HISS run on rhombohedral Al5P3AsSb (space group R3m, No. 160) finished: volume = 22.4 Å³ per atom
GGA-PBEsol run on tetragonal NiCu4 (space group I4/m, No. 87), (001) biaxial strain, ε = +2.4% finished: density of states within about 0.2 eV of the Fermi level = 0.437 states/eV per atom, energy relative to the unstrained cell = 5.524 meV/atom, mean in-plane stress, positive in tension = 3.086 GPa
mBEEF run on tetragonal Pb2TiNbO6 (space group P4/mmm, No. 123) finished: formation energy = -2.31 eV per atom
r2SCAN+D3(BJ) run on tetragonal AuPd3 (space group I4/mmm, No. 139) finished: calculated band gap = 0.00 eV
RPA@r2SCAN run on tetragonal magnesium fluoride, initially in the rutile phase finished: formation energy = -3.82 eV per atom [expt.: formation enthalpy -1124.2 kJ/mol (sellaite, 298.15 K)]
HSE run on tetragonal ScZr2Al (space group P4/mmm, No. 123) finished: volume = 21.0 Å³ per atom
r²SCAN run on rhombohedral HgPb3STe3 (space group R3m, No. 160) finished: volume = 40.7 Å³ per atom
PET-OMat-S (machine-learned potential) run on Sr4Mn4SnGe3 (space group I4mm) (remark: not the ground state) finished: bulk modulus = 22 GPa
r²SCAN run on gamma-TiCu, (110) biaxial strain, ε = +1.5% finished: lowest optical phonon at the zone centre (negative if imaginary) = 166.1 cm⁻¹
HSE12s run on orthorhombic TaVPt6 (space group Cmmm, No. 65), (001) biaxial strain, ε = +1.6% finished: volume = 15.5 Å³ per atom
r2SCAN-L run on Mg2SnGeO6 (space group C2/m) finished: volume = 10.1 Å³ per atom
HSE run on cubic MnCoNiTl (space group F-43m, No. 216) finished: elastic constant C44 = 70.37 GPa, largest spin moment on one atom = 4.239 μB, Poisson's ratio (Hill average) = 0.291, longitudinal speed of sound in a polycrystal = 3.854 km/s, transverse speed of sound in a polycrystal = 2.091 km/s, elastic Debye temperature = 282.1 K
GGA-PBEsol run on LaAuZn2Si (space group Imm2), on the lattice of LaAuZn2Ge finished: electron-phonon coupling constant λ = 0.393, electrons' mean free path at 300 K = 7.951 nm
AM05 run on rhombohedral Cd6ZnSe7 (space group R3m, No. 160), same cell size and shape as Cd6ZnS7 finished: calculated smallest direct gap = 0.802 eV
GGA-PBEsol run on In2Al3As3P2 (space group Imm2), at 8 GPa (remark: doubtful) finished: mean electronic relative permittivity = 9.768, long-wavelength refractive index (mean over directions) = 3.125
HSE run on ZnIn3PTe2Se2 (space group P1) finished: volume = 29.9 Å³ per atom